Calculations on fluorine incorporated in place of oxygen in the amorphous InGaZnO₄ network (at E_F = E_CBM, against ½F₂ and ½O₂) with DD-PBE0 (remark: a learned potential made the glass; not checked against measurements; some sites trap no further electrons) yield a σ(E_f) over sites, q = +1 of 0.32 eV.
Calculations on Ir on Si's site in α-Si3N4 (P31c) (on the 6c site with 4 N neighbours at a mean 1.74 Å) with r2SCAN meta-GGA (remark: this charge state isn't settled) yield a nearest-neighbour Ir–N distance, charge state -1 of 1.90 Å and an iridium displacement from the lattice site in the -1 charge state of 0.42 Å.
Calculations on the reaction BHCl2* → BCl2* + H* on Ir(111) with harmonic transition-state theory on rev-vdW-DF2 (remark: this method missed its lab check on barriers; the saddle is mainly another motion than the bond's breaking) yield a log10 of the forward rate coefficient in s⁻¹ at 200 °C of 11.3, a log10 of the forward rate coefficient in s⁻¹ at 300 °C of 11.6, a log10 of the forward rate coefficient in s⁻¹ at 400 °C of 11.9, a log10 of the site-normalized backward rate constant in s⁻¹ at unit coverages, 300 °C of 4.6 and a reactive sticking coefficient at 300 °C (log10) of 0.0.
Calculations on an O atom (bonded to 3 Ga; 2.65 Å from the defect) at an O vacancy holding two H (charge +2; as one H on metal and a hydroxyl; the missing O was bonded to 4 Ga; nearest metals Ga at 1.8 Å, Ga at 2.1 Å, Ga at 2.2 Å, Ga at 2.4 Å and Ga at 3.3 Å) in amorphous Ga₂O₃ with r2SCAN meta-GGA (remark: not checked against measurements; a learned potential made the glass; without the cell's charged background, about 0.2 eV higher per unit of positive charge; with the core hole its sign may differ) yield an initial-state contribution to the O 1s binding energy shift from the average over O atoms in the defect-free film of 0.36 eV and a ΔE_B(O 1s, initial state) with respect to the same site in the defect-free cell of -0.06 eV.
With r2SCAN+rVV10//rev-vdW-DF2, we obtain for SiH₂Cl₂(ads) → SiH₂Cl(ads) + Cl(ads) on CoSi₂(111) (Si termination, Si precoverage 16.1 nm⁻²) (1.12 nm² of surface per periodic cell) (remark: the same calculation in rev-vdW-DF2 missed its lab check on clean surfaces' barriers; the clean surface was searched harder than the layer; it binds differently on the clean surface) a ΔE_TS relative to the clean surface (gas-phase reference for both) of -0.04 eV.
Calculations on one Cu adatom on bare c-TaN(100) (distorted) with transition-state theory on rev-vdW-DF2 (remark: the same calculation in r2SCAN+rVV10 missed its lab check on barriers; a soft, vacancy-free slab, unlike the real crystal) yield a rate constant k_hop(25 °C) per path, second easiest direction of 2.7e+08 s⁻¹, a rate constant k_hop(100 °C) per path, second easiest direction of 1.6e+09 s⁻¹, a rate constant k_hop(250 °C) per path, second easiest direction of 1.2e+10 s⁻¹ and a rate constant k_hop(400 °C) per path, second easiest direction of 3.8e+10 s⁻¹.
Calculations on the reaction AlH(hfac)* → Al(hfac)* + H* on Rh(111) (hfac: hexafluoroacetylacetonate) with harmonic transition-state theory on rev-vdW-DF2 (remark: this method missed its lab check on barriers) yield a log10 of the forward rate coefficient in s⁻¹ at 200 °C of 12.7, a log10 of the forward rate coefficient in s⁻¹ at 300 °C of 12.8, a log10 of the forward rate coefficient in s⁻¹ at 400 °C of 13.0 and a log10 of the site-normalized backward rate constant in s⁻¹ at unit coverages, 300 °C of 12.6.
Calculations on β-ZnPd (#123) with optB88-vdW//rev-vdW-DF2 (remark: not checked against measurements; counts from a falsely ferromagnetic state of an element) yield a harmonic ΔG of formation at 200 °C of -0.544 eV per atom, a harmonic ΔG of formation at 300 °C of -0.541 eV per atom and a harmonic ΔG of formation at 400 °C of -0.537 eV per atom.
With r2SCAN-D4//ωB97X-D3(BJ), we obtain for dissociative electron attachment to gas-phase LaCl₂(NCO) producing LaCl₂⁻ and NCO (remark: not checked against measurements) a thermodynamic energy threshold E_thr at 0 K of 3.89 eV.
With optB88-vdW//rev-vdW-DF2, we obtain for splitting of chemisorbed CH₂CH into adsorbed CH₂C and a hydrogen adatom on Si-terminated Mo₅Si₃(110) (remark: not checked against measurements) a Δ_rE for separately adsorbed species of -0.19 eV.
Calculations on an In atom (neighbours O at 2.13, 2.16, 2.18, 2.18 and 2.23 Å; nearest metal Zn at 2.92 Å; 2.5 Å from the defect) at an O vacancy (charge +1; the missing O was bonded to 2 In and 2 Zn; nearest metals In at 2.0 Å, Zn at 2.0 Å, In at 2.5 Å, Zn at 2.6 Å and Zn at 3.5 Å) in amorphous oxide with a metal composition of In:Ga:Zn = 1:1:2 with HSE06 on r2SCAN geometries (remark: a learned potential made the glass; this form is never the stable one in HSE06) yield a s-projected atomic spin population (PAW sphere) of -0.001 electrons, an atomic p spin population (PAW sphere) of 0.000 electrons and a d-orbital spin population in the atom's PAW sphere of 0.001 electrons.
Calculations on the band of the N-H stretch of hydrogen-bonded NH bonded to three Ga (6 modes per cell) on GaN(10-10), with one F on each top Ga and one H on each top N (1.0 nm² cell) with DFT (PBEsol) (remark: not checked against measurements) yield a surface-normal component of the infrared intensity per cell of 120 km/mol.
Calculations on the removal of one surface atom as RuBr3(g) on ruthenium (0001) surface, bare before adsorption, with 5.3 × 10¹⁴ Br atoms/cm² adsorbed (simulation cell with a 0.76 nm² cross-section parallel to the surface) with RPBE//r2SCAN+rVV10 (remark: not checked against measurements; an upper bound) yield a minimum removal energy over the sites sampled, any ligands coming from the surface of 7.49 eV.
With rev-vdW-DF2, we obtain for a bilayer of GaSe-type In2SSe (S-In-In-Se from the bottom) on InSe in AbbA CaaC stacking (sites lettered from the bottom, anions in capitals, strained to a common lattice) (remark: not checked against measurements) an E_VBM − E_vac (top side) of -5.834 eV and an E_CBM w.r.t. the vacuum above the top surface of -4.830 eV.
Calculations on disorder due to antisite defects in MoAl₅ (#167) (degree of long-range order η = 0.74, 1 for perfect order, 0 for a random alloy) with DFT (PBEsol) yield a ρ of 4.17 g/cm3 and a volumetric strain with respect to the ideal crystal with an equal number of sites (error bar of at least 0.5 percentage points) of 1.0 %.
With r2SCAN+rVV10, we obtain for an isolated slab with 5 metal-atom layers built from bulk P42/nmc ZrO₂ in the (101) orientation (Miller indices referred to a 3.6 × 3.6 × 5.2 Å cell, 3 HCl adsorbed per 45 Å² surface cell on each side) (remark: not checked against measurements) an E_surf (mean of both faces, relative to the crystal and free HCl at 0 K) of -0.1 J/m², a formation energy relative to monoclinic P21/c bulk and gas-phase HCl at 0 K of 20.7 meV per cation, a polymorph energy of the bulk from which the slab was cut, measured from the monoclinic (P21/c) bulk of 60.9 meV per cation and an adsorption energy per HCl relative to the bare film (negative if favorable) of -1.516 eV.
Calculations on an isolated Zn⁰–Cs⁰ atom pair (lowest-lying state found, taken as positive with the positive pole at Cs) with scalar-relativistic r2SCAN yield a dipole moment function μ(R) at R = 0.7 Å of 1.21 D, a dipole moment function μ(R) at R = 0.8 Å of 1.96 D, a dipole moment function μ(R) at R = 0.9 Å of 2.69 D, a dipole moment function μ(R) at R = 1 Å of 3.82 D, a dipole moment function μ(R) at R = 1.1 Å of 4.73 D and a dipole moment function μ(R) at R = 1.2 Å of 5.39 D.
Calculations on the gas-phase reaction GeH3(NEtMe) → GeH2 + HNEtMe with r2SCAN-D4//PBE0-D3(BJ) (remark: not checked against measurements) yield an enthalpy change of the reaction at 298 K of 158.4 kJ mol⁻¹.
Calculations on the aqueous conversion of [Cu(C2H3N3)(H2O)2]⁺ (distorted T-shaped, singlet, ligand bound by 1 ring N, protonated at ring N) to [Cu(C2H3N3)(H2O)2]⁺ (T-shaped, singlet, ligand bound by 1 ring N, protonated at ring N) (ligand, in any protonation state: 1,2,4-triazole) with r2SCAN-D4/SMD//B3LYP-D4 with no outer waters (remark: not checked against measurements) yield a standard free energy change ΔG° at 25 °C of 3.4 kJ mol⁻¹.
Calculations on BaSi (#63) (structure optimized with r2SCAN, axes chosen so that b > a > c) with LAK yield a v_F (Fermi-surface average) of 4.65 ×10⁵ m/s.
With LC-ωPBE-D3(BJ)/SMD//B3LYP-D4, we obtain for the aqueous cleavage of the Si-Si bond of SiH2(SiH3)-SiH3 (a cluster model of silicon) by HF2⁻ with NH4⁺ (3 further explicit waters, etchant at 1 mol/L, its parts already together, associative path) (remark: this method missed its lab check) a ΔG(separated reactants → reactant complex) at 25 °C of 26.1 kJ mol⁻¹, a relative Gibbs free energy of TS1 (Si-F bond forming and 2 H transfers, 25 °C, separated reactants set to zero) of 77.2 kJ mol⁻¹, a free energy of the adduct intermediate relative to the isolated reactants at 25 °C of 71.6 kJ mol⁻¹, a free-energy change at 25 °C on going from the separated reactants to the second transition state (in which Si–Si breaks and H is transferred) of 114.4 kJ mol⁻¹ and a relative Gibbs energy of the post-reaction complex (25 °C, separated reactants as zero) of -45.1 kJ mol⁻¹.
Calculations on anatase TiO2 with 1 Zr for Ti in 8 formula units (stress-free, space group P-42m, the ideal anatase cell's axes a ≤ b) with r2SCAN+rVV10 (remark: not checked against measurements) yield an a-axis lattice constant of 3.801 Å, a b lattice parameter of 3.801 Å, a c-axis length of 9.701 Å and a unit-cell volume per formula unit (V/Z) of 35.04 Å3.
Calculations on Ca adatom on free-standing 1H-WS₂ monolayer with a W monovacancy with rev-vdW-DF2 on r2SCAN+rVV10 geometries (remark: not checked against measurements; leaving the opening costs more) yield a penetration barrier through the sheet from the most stable site of 1.82 eV.
With optB88-vdW//rev-vdW-DF2, we obtain for Al(CH₃)/RhAl(110), Al/Rh-terminated surface (1.01 nm² of surface per periodic cell) (remark: not checked against measurements; at best metastable in rev-vdW-DF2; a forced packing, past saturation) a mean formation energy per adsorbate at 10.9 per nm², against Al(s), CH₄(g) and H₂(g) of 0.01 eV and a mean formation energy per adsorbate at 11.9 per nm², against Al(s), CH₄(g) and H₂(g) of 0.37 eV.